Calculated properties

compound & symmetry & case & theory & remark & result \\
\hline
(10-10) Mo₂W surface & P-3m1, #164 & 3.8 Å thick film & DFT (LDA) & - & density of electronic states g(E) within roughly 0.2 eV on either side of the Fermi level 1.109 states/eV per atom \\
ordered InSe₀.₅S₀.₅ & P3m1, #156 & 2D sheet, layer count 3 & WC & - & calculated minimum direct energy gap 0.930 eV \\
strontium hydride bromide & P4/nmm, #129 & neutral bromine vacancy (VBr), 24-atom supercell, referenced to the pure elements & SevenNet-l3i5 (machine-learned potential) & - & E_f 3.08 eV \\
(100) ordered Sc₀.₆Ga₀.₄N surface & C2/m, #12 & 4.5 Å thick film & DFT-PBEsol & - & surface energy γ 2.97 J/m^2 \\
lutetium monotelluride & P6₃/mmc, #194 & substitutional iodine impurity at the tellurium site (ITe), doped with 25% iodine & DFT-PBEsol & - & unit-cell parameter a 3.884 Å; c-axis length 8.059 Å; average nearest-neighbor distance at the 6-coordinate dopant site 3.109 Å; ΔV_atom/V_atom -0.519 % \\
AlNbTiC & P-3m1, #164 & neutral titanium vacancy (VTi), simulation box of 32 atoms & DFT-PBEsol & - & density of electronic states g(E) within roughly 0.4 eV on either side of the Fermi level 0.522 states/eV per atom \\
MoVS2Se2 & P3m1 & As substituting for Se (next to 3 Mo), 1 in 8 & SevenNet-l3i5 (machine-learned potential) & doubtful: it includes the strain energy of another functional's geometry & ΔE_sub 0.85 eV \\
SbAsP2 & P1 & sheet, 2 layers & PBE+D3(BJ) & doubtful & E_vac − E_VBM 3.70 eV \\